DFT results

Crystal, Space group, Method, Result
KAg4NBr2, R-3m, DFT-PBEsol, N(E) within ~0.4 eV of E_F 0.178 states/eV per atom
Zr8Fe3Ni, P422, BLYP, N(E) within ~0.4 eV of E_F 1.110 states/eV per atom
Mg2CoO3, P-3m1, DFT-PBEsol, N(E) within ~0.4 eV of E_F 0.381 states/eV per atom; electron spin polarization in an energy window around E_F -99.66 %; highest Gamma-point phonon wavenumber of the calculated cell 620.7 cm-1; largest on-site spin moment 2.557 Bohr magnetons
CaMnAgGe2, F222, GAM, N(E) within ~0.4 eV of E_F 0.444 states/eV per atom; electron spin polarization in an energy window around E_F -23.30 %; largest on-site spin moment 4.041 Bohr magnetons